First-principles data

LAK on r²SCAN geometries run on amorphous InGaZnO4 (cooled at 270 K/ps), O atom (bonded to 1 In and 2 Ga at 1.83 to 2.14 Å), defect-free, quenched sample 5 (remark: such values missed their lab check; a learned potential made the glass) finished: C_Q (e²qQ/h) of ¹⁷O = 6.07 MHz
PBEsol on rescaled r²SCAN geometries run on an extra F atom in amorphous WN, in one cell, at the highest saddle of the easiest endless path, with nearby atoms W 2.05, N 2.26, N 2.30, W 2.40, W 2.45 Å away, without zero-point energy (remark: not checked against measurements; for H in metallic glasses such barriers are mostly above the measured ones; a learned potential made the glass) finished: per-atom permeation barrier relative to gaseous F2 = 0.43 eV, activation energy for diffusion Qd = 2.87 eV